LAK run on WTi3Se2Te6 (space group P3m1, trigonal) finished: density of states within about 0.4 eV of the Fermi level = 0.456 states/eV per atom
DFT (r2SCAN) run on RuCo2NiSi8 (space group Cm) finished: density of states within about 0.4 eV of the Fermi level = 0.325 states/eV per atom
DFT-LDA run on Ta3WC4 (space group C2/m, monoclinic), C2/m order with 46% unlike pairs finished: density of states within about 0.4 eV of the Fermi level = 0.296 states/eV per atom, energy relative to the C2/c order = -0.233 meV/atom
DFT-LDA run on NbSeTe (space group P-6m2, hexagonal), P-6m2 order with 30% unlike pairs (remark: doubtful) finished: density of states within about 0.4 eV of the Fermi level = 0.819 states/eV per atom
DFT (PBE) run on WMo7N8 (space group Cm), at 9 GPa finished: density of states within about 0.4 eV of the Fermi level = 0.398 states/eV per atom
DFT (PBE) run on ZrIr6Ge3Si3 (space group P-6m2, hexagonal) finished: density of states within about 0.4 eV of the Fermi level = 0.279 states/eV per atom
DFT (PBEsol) run on Sn4GeSi7 (space group Cm, monoclinic) finished: density of states within about 0.4 eV of the Fermi level = 0.160 states/eV per atom
MS2 run on CuCo6 (space group Cmcm, orthorhombic) finished: density of states within about 0.4 eV of the Fermi level = 0.827 states/eV per atom, spin polarisation near the Fermi level = -62.87 %, largest spin moment on one atom = 1.850 μB
revPBE run on Zr3Mn8Si (space group P3m1, trigonal), no spin finished: density of states within about 0.4 eV of the Fermi level = 1.209 states/eV per atom
DFT (PBE) run on alpha-Ti3C2Si, +0.75% biaxial strain in the (11-20) plane finished: density of states within about 0.4 eV of the Fermi level = 0.322 states/eV per atom, energy relative to the unstrained cell = 1.632 meV/atom, mean in-plane stress, positive in tension = 2.946 GPa
PBEsol+U run on TiIr3O8 (space group C2/m, monoclinic), +2.4% uniaxial strain along [010] finished: density of states within about 0.4 eV of the Fermi level = 0.423 states/eV per atom
DFT-LDA run on HfTi4Se10 (space group P-3m1), -1.2% biaxial strain in the (0001) plane finished: density of states within about 0.4 eV of the Fermi level = 0.316 states/eV per atom